Formula & Space group & Theory & ρ$_{calc}$ [g/cm^3] & Signed distance to the hull of all other phases (positive above) [meV per atom] \\
\hline
Ba3Sm2WO9 & P-3m1 & r2SCAN meta-GGA & 7.06 & 31 \\